DFT results

Within MACE-MPA-0 (machine-learned potential), HfGeSi2O8 [P2_1] is found to have an arithmetic mean of the Voigt and Reuss shear moduli of 18.07 GPa, a Hill-averaged Young's modulus of 43.19 GPa, a maximum zone-centre vibrational frequency of the computational cell of 1101 cm^-1, a ν_VRH of 0.195, a vL (polycrystal) of 3.810 km/s and a polycrystalline transverse sound velocity of 2.345 km/s.
Within PBE, the neutral Sc vacancy (site 2 of 2) in Sc4InGaN6 [C2/m] (24-atom cell, chemical potentials of the pure elements) is found to have a defect formation energy of 8.96 eV.
Within PBE+D3(BJ), a nanosheet of ordered W0.5Mo0.5Se2 [Pmma] (thickness of 3 layers) is found to have a cleavage energy Ecl of 0.59 J m⁻².
In experiments on SnO2 (P42/mnm), the band gap is 3.7 eV (n-type). Within revPBE, a (100) slab of cassiterite (stannic oxide) (9.5 Å thick film) is found to have a calculated band gap of 1.55 eV.
In the lab, CdS (phase not stated) shows an ionisation energy of 6.7 eV (single crystal, (110) face, 1x1 surface). Within PBEsol, a (110)-oriented zinc-blende cadmium(II) sulfide surface [F-43m] (10.4 Å thick film) is found to have an IP of 5.95 eV.
Within PBE, LaIrIn5 [P4/mmm] is found to have a DOS within ~0.4 eV of EF of 0.393 states/eV per atom.
Experiment gives bulk TiSi (Pnma) a band gap of 0 eV (metallic, no gap). a (001)-oriented FeB-type titanium monosilicide surface (12.5 Å thick film) was studied in PBEsol, where its calculated band gap equals 0.00 eV.
Pd substituting for Ni in C15 HfNi2 [Fd-3m] (1 in 16) was studied in PBE, where its substitution energy equals 0.00 eV.
Within PBEsol, a (010)-oriented Na2MnCl4 surface [Pbam] (5.9 Å thick film) is found to have a largest single-site spin moment (m_max) of 4.274 μB.
a (110)-oriented ordered CuHg0.5Zn0.5 surface [Pmmm] (4.3 Å thick film) was studied in PBE, where its E_vac − EF equals 4.39 eV.
a (11-20)-oriented ordered Rb0.5K0.5Cl surface [R-3m] (9.0 Å thick film) was studied in PET-OMat-S+D3(BJ) (machine-learned potential), where its surface energy per unit area equals 0.33 J m⁻².
a (010)-oriented Ti2IrCo2Al surface [Amm2] (5.6 Å thick film) was studied in PBEsol, where its E_vac − EF equals 4.51 eV.